{"compound": "Fe5(PO4)4", "space_group": "P-1", "method": "r2SCAN", "volume [Å³/atom]": 12}
{"compound": "Ni2ZnP", "space_group": "Pnma, no. 62", "system": "(100) surface, no spin", "method": "r2SCAN", "surface energy [J/m2]": 1.3}
{"compound": "beta-MoGe2", "space_group": "I4/mmm", "system": "neutral Mo vacancy", "method": "r2SCAN", "change of the net moment by a vacancy [μB]": 0.00}
{"compound": "Sr2CrZrO6", "space_group": "I4/m", "method": "HSE06", "volume [Å³/atom]": 12}